First-principles data

compound; space group; case; theory; remark; result
clean In0.5Ga0.5As(110) surface; -; recoil ejection of Ga from the surface, one run with a 7.027 eV kick on the Ga atom 0.84 Å under the highest atom, 3-fold Ga-As bonded to the surface, 25° from the outward normal at a random open azimuth, 1.46 nm² surface cell at 0 K; r2SCAN molecular dynamics; -; "increase in potential energy at t = 119.77 fs 4.43 eV; increase in potential energy at t = 145.83 fs 4.85 eV; increase in potential energy at t = 173.98 fs 5.14 eV; increase in potential energy at t = 207.86 fs 5.28 eV"
Ca on Ga's site with added H near the interface of Al2O3 on GaN(0001); -; d = 3.3 Å into GaN, interface 1: Ga-polar GaN(0001)/Al2O3; TASK; "one site in one model; one charge is only metastable; its depth differs with its charge; the same calculation in HSE06 missed its lab check"; defect transition level (+1/0) above E_V of GaN -0.36 eV
Nb3Al; #223; freestanding 0.49-nm-thick (111)-oriented thin film, atomic layers: 7, termination: Al on both faces; PBEsol + non-self-consistent spin-orbit coupling on rescaled r2SCAN geometries; -; g(E_F), electronic density of states per atom at the Fermi level 0.964 states/(eV atom)
fluorinated bixbyite In2O3(111), with 3.4 F per nm²; -; ligand transfer F* + HBr → Br* + HF, which hands Br to a top In atom (originally bonded to 3 O and 3 F), 1.78 nm² cell; r2SCAN+rVV10; not checked against measurements; "overall reaction energy, separated reactants to separated products -0.57 eV; energy of reaction from the isolated reactants to the adsorbed products, without desorption -1.22 eV; ΔE_des of the gaseous product 0.65 eV"
dissociation of adsorbed cyclo[C(CH3)(SiH2)CHCHCHCH] into adsorbed cyclo[C(CH3)(SiH)CHCHCHCH] and adsorbed H on the Si-terminated (210) surface of HfSi (cell axes ordered b < c < a); -; -; rev-vdW-DF2; -; "breaking Si-H bond distance at the TS 2.16 Å; magnitude of the TS imaginary frequency with the slab atoms held fixed 762 cm⁻¹; net Bader charge of the adsorbate at the transition state -0.76 e; ZPVE correction to the forward barrier height -0.08 eV"
SiH3SiHSiH3 adsorbed on Si-terminated IrSi(011) (axes b < a < c) precovered with 7.6 Si per nm²; -; 1.57 nm² surface supercell; r2SCAN+rVV10//rev-vdW-DF2; "the same calculation in rev-vdW-DF2 missed its lab check on clean surfaces; an adsorbate has partly split; an adsorbed state may be short-lived"; ΔΔE_ads vs. clean surface (positive = weaker binding) 1.32 eV
gaseous Cu(acac)(NCMe); -; name: (acetonitrile)(acetylacetonato)copper; ωB97M-V//ωB97X-D3(BJ); "not checked against measurements; the ion may have a lower form"; adiabatic electron affinity (rearranged anion) 0.07 eV
interstitial hydrogen in the subsurface region of stepped Rh(211); -; adsorbate density 9.9 H nm⁻² (7/cell), lowest-energy position of the weakest-bound atom for depths from 2.15 to 4.3 Å, remaining adsorbates on the surface; rev-vdW-DF2; -; "ν_min(H) (lowest of 3 modes, fixed host) 570 cm⁻¹; ν_mid(H) (middle of 3 modes, fixed host) 585 cm⁻¹; highest of the three H normal-mode frequencies in a rigid host 642 cm⁻¹"
O at an interstitial site near the interface between the MoS2 monolayer and its amorphous HfO2 overlayer; -; 0.1 Å into the monolayer MoS2 from interface 1, bonded to 1 S at charge 0, bonded to 1 H + 1 Hf at charge -2; r2SCAN+rVV10; "one site in one model; the defect moves or rebonds away from this site; the same calculation in HSE06 missed its lab check"; 0/-2 transition energy above the valence-band top of single-layer MoS2 1.15 eV
YAG (Y3Al5O12); -; barium incorporated on the yttrium sublattice, atoms exchanged with reservoirs of the pure elements; rev-vdW-DF2 with HSE06 band edges; not checked against measurements; "formation energy with the Fermi level at midgap 4.43 eV; stable charge state q at midgap E_F -1 e"
clean AlN(10-10); -; reaction SiH3(NiPr2) → SiH3* + NiPr2* (dissociative adsorption), surface cell area 0.93 nm²; rev-vdW-DF2//r2SCAN+rVV10; not checked against measurements; "precursor-state adsorption energy before reaction (negative = bound) -1.43 eV; reaction energy with the separated reactants as the zero of energy, to the product -2.00 eV; E(product, best site found) − E(separated reactants) -2.79 eV"
β-Ga2O3; -; carbon–iron complex (C_O–Fe_Ga), charge +1, spin 2, on the Ga site with 6 O at a mean 2.00 Å and the O site with 3 Ga at a mean 1.87 Å, about Cs symmetry, nucleus: Ga with 3 O at 1.83 to 1.90 Å and 1 C at 1.99 Å, 3.32 Å from the atom with the most spin, mean of 2 alike; HSE06; "may be spin-contaminated; the isotropic part lacks core polarization"; "gallium-69 hyperfine parameter along the principal axis of weakest coupling 7.99 MHz; middle principal value of A(⁶⁹Ga) by magnitude 12.0 MHz; ⁶⁹Ga principal hyperfine coupling constant (largest in magnitude) 14.9 MHz"
(001)-oriented anatase-phase TiO2 with HF adsorbed on its previously bare surface at an areal density of 10.9 nm⁻²; -; removal of one surface atom as TiF4(g), surface unit cell of 1.28 nm²; r2SCAN+rVV10; "not checked against measurements; a rebuilt layer, which a real surface needn't reach; an upper bound; the starting surface has a lower form"; removal energy of the most easily removed site found, with surface species providing any ligands 3.15 eV
hydrogen loss from adsorbed Ti(CH3)Cl3 (Ti(CH3)Cl3* → Ti(CH2)Cl3* + H*) on the Si-terminated C54-TiSi2(111) slab carrying 8.8 preadsorbed CH3/nm²; -; 1.36 nm² surface supercell; harmonic transition-state theory on optB88-vdW//rev-vdW-DF2; "the same calculation in rev-vdW-DF2 missed its lab check on clean surfaces' barriers; the surface itself rearranges; an adsorbed state may be short-lived; it may split as it lands; the layer rearranges into a higher form than its reference, and a lower one may exist; may include a further rebuilding of the surface; may be too fast, as any rise to the separated fragments isn't counted"; "log10 k_fwd (s⁻¹) at 200 °C -13.3; log10 k_fwd (s⁻¹) at 300 °C -9.2; log10 k_fwd (s⁻¹) at 400 °C -6.2"
reaction Ru(Me-amd)2(CO)2* → Ru(CH3NC(CH3)NCH2)(Me-amd)(CO)2* + H* on Ru(0001) precovered with 12.6 Si per nm²; -; 1.59 nm² cell, Me-amd: N,N'-dimethylacetamidinate; harmonic transition-state theory on rev-vdW-DF2; "this method missed its lab check on clean surfaces' barriers; the layer has a lower arrangement that the search missed; the surface itself rearranges; the search may have missed a lower arrangement of the layer"; log10 γ at 300 °C, γ = reaction probability per gas-surface collision -3.7
monoclinic HfO2; -; barium–tantalum complex (Ba_Hf–Ta_Hf), charge 0, spin 1/2, about C1 symmetry, nucleus: Ta with 7 O at 1.85 to 2.24 Å, part of the defect, 4.68 Å from the atom with the most spin; HSE06; this charge is never the stable one; atomic spin population (Voronoi partitioning) 0.000 electrons
interstitial H in amorphous In-Ga-Zn oxide (In:Ga:Zn = 1:1:2); -; mean over sites; HISS + transition-state theory with r2SCAN prefactors; "a learned potential made the glass; not checked against measurements; only 10 of 32 sites gave a value; in r2SCAN it would probably ionise first at some sites; a larger cell would probably lower r2SCAN's barrier at most sites"; order of magnitude (log10) of the per-second rate of the lowest-barrier hop from H on metal to hydroxyl at 250 °C, charge -1 0.1
a-In–Ga–Zn–O with cation ratio In:Ga:Zn = 5:1:6; -; "In atom (bonded to 5 O; 3.72 Å from the defect) at an O vacancy holding one H (charge +1; as H on metal; the missing O was bonded to 3 In and 1 Ga; nearest metals Ga at 1.7 Å, In at 2.4 Å, In at 2.4 Å, In at 2.8 Å and Zn at 3.5 Å)"; r2SCAN; "such values missed their lab check, which had only other elements; a learned potential made the glass"; "indium-115 quadrupolar coupling C_Q -158 MHz; electric-field-gradient (EFG) asymmetry η 0.70"
single Pb atom on unsupported 1H-phase MoS2 monolayer with one substitutional O at an upper-face S site; -; -; r2SCAN+rVV10; "not checked against measurements; assumes that the spin changes freely"; "through-sheet diffusion barrier from above, starting at the landing site 7.02 eV; through-layer migration barrier for an atom landing on the lower face, relative to its landing site 6.81 eV"
bare GaAs(111)A-(2×2); -; reaction Sb2(g) → Sb2* (adsorption of a growth species), surface cell area 1.66 nm²; HSE06-D3(BJ)//r2SCAN+rVV10; not checked against measurements; E_ad (< 0 for a bound adsorbate) -2.13 eV
V_In near the HfO2/In-terminated InAs(001) interface; -; in InAs, 1.0 Å from HfO2/InAs interface 2, lower cation-terminated InAs(001) face, site coordinated by 2 As and 2 O; HSE06; "one site in one model; one charge is only metastable; the defect moves or rebonds away from this site; this method missed its lab check; includes rebonding"; mass-weighted displacement ΔQ between charge states +1 and -1 18.2 amu^½ Å
HfZrO4; #7; gallium–lanthanum complex (Ga_Hf–La_Zr), polar orthorhombic, layer-by-layer Hf/Zr ordering on (001), defect charge -1, total spin 1/2, defect point group ≈ C1; HSE06; this charge is never the stable one; "total spin-up minus spin-down population of the Ga atoms -0.01 electrons; total spin-up minus spin-down population of the Hf atoms 0.00 electrons; total spin-up minus spin-down population of the La atoms 0.02 electrons; total spin-up minus spin-down population of the O atoms 1.02 electrons; total spin-up minus spin-down population of the Zr atoms -0.03 electrons"
interstitial C near the interface of nitrided SiO2 on 4H-SiC(11-20); -; 0.9 Å into the 4H-SiC from interface 2, bonded to 1 O at charge +2, bonded to 1 N + 3 Si at charge -2; TASK; "one site in one model; the same calculation in HSE06 missed its lab check"; effective electron correlation energy, U_eff, of the defect in charge state 0 1.71 eV
beta-SiC; -; phosphorus–vacancy complex (P_Si–V_Si), 3C polytype, charge -1, spin 1, about Cs symmetry, nucleus: C with 3 Si at 1.82 to 1.83 Å, with the most spin, mean of 2 alike; r2SCAN on HSE06 geometries; -; atomic spin population (Voronoi partitioning) 0.543 electrons